DFT results

## monoclinic HfO<sub>2</sub>, In-C pair (In<sub>Hf</sub>–C<sub>O</sub>), in its lowest form at each charge
r2SCAN results
remark: the pair may not be bound; not checked against measurements
lowest principal value of the defect elastic dipole, q = -3, Fermi energy at the valence-band maximum (expansion positive): 12.2 eV
second-largest principal value of the elastic dipole tensor P<sub>ij</sub> at q = -3 with the Fermi level at the valence band edge (positive sign for expansion): 16.1 eV
largest principal value of the elastic dipole tensor in charge state -3 with the Fermi level at the VBM (positive for lattice expansion): 28.8 eV